Calculated properties

trigonal Tm2B31C4 [P-3m1] by r2SCAN -> formation energy from the elements -0.3 eV atom⁻¹
monoclinic Y2MgPdO5 [P21] by r2SCAN -> volume 13 A^3/atom
monoclinic CrAu7Bi [P2/m] by r2SCAN -> formation energy from the elements 0.0 eV atom⁻¹
orthorhombic ScTh3P2O3N [Imm2] by r2SCAN -> total magnetic moment per atom 0.0 μB/atom
cubic Lu2ZnS4 [Fd-3m] by r2SCAN -> bulk modulus B 76 GPa
B3O3N [P63/m] by HSE06 -> calculated Eg (direct) 6.15 eV
tetragonal BeMn2TeF4 [P-4] by r²SCAN+U -> highest magnetic moment on any atom 4.03 Bohr magnetons, net magnetization 0.00 T, E(lowest non-FM order) − E(FM) -10 meV per magnetic atom
tetragonal TiMo2Fe2Ru4Zn2Sb [I4/mmm] by r2SCAN -> volume 14 A^3/atom
rhombohedral ZrC2N4 [R3c] by r²SCAN+rVV10 -> formation energy from the elements -0.6 eV atom⁻¹
trigonal Nd2PdGeRu2O12 [P312] by HSE06 (remark: 4f levels left out) -> calculated energy band gap 2.4 eV
monoclinic P2Se3 [C2/c], no spin by r²SCAN+rVV10 -> formation energy from the elements 0.0 eV atom⁻¹
hexagonal K2O [P63/mmc] by DD-RSH-CAM -> calculated DD-RSH-CAM Eg(min. direct) − Eg(fundamental) 0.00 eV
orthorhombic ZrNiAg2 [Pmma] by r2SCAN -> formation energy from the elements -0.2 eV atom⁻¹
tetragonal Ba5TbTe3 [I4/mmm] by r2SCAN (remark: 4f moments left out; the magnetic order is undecided) -> highest magnetic moment on any atom 0.12 Bohr magnetons, net magnetization 0.00 T, magnitude of the spin polarisation P at the Fermi energy 4 %
monoclinic CuGa3O6 [Pc] by r2SCAN -> volume 10 A^3/atom
(010) monoclinic Mn5SiO12 surface [C2/m] by r²SCAN+U -> γ_surf 1.3 J/m²
tetragonal SrMn2ScAsO3 [I4mm] by HSE06 -> calculated energy band gap 3.0 eV
hexagonal GdB2 [P6/mmm] by r2SCAN -> calculated energy band gap 0.0 eV
tetragonal Fe2Co4AlSi [P4/mmm] by r2SCAN -> modulus of rigidity 125 GPa, Young's modulus 314 GPa
tetragonal SrCaFe3RuSi4 [P4/nmm] by PBEsol -> total magnetic moment per atom 0.0 μB/atom
orthorhombic Y3NiO6 [Cmc21] by r²SCAN+U -> total magnetic moment per atom 0.3 μB/atom
tetragonal AsTeF [P4/nmm] by r²SCAN+rVV10 -> formation energy from the elements -0.8 eV atom⁻¹
Pb7C2 [P21/m] by r2SCAN -> mass per unit volume 9.81 g/cm3, energy above the lowest-energy combination of other phases 28 meV per atom, cohesive energy 3.86 eV atom⁻¹, density of states at the Fermi level 0.39 per eV per atom
triclinic YScO2(O2) [P-1] by r2SCAN -> volume 12 A^3/atom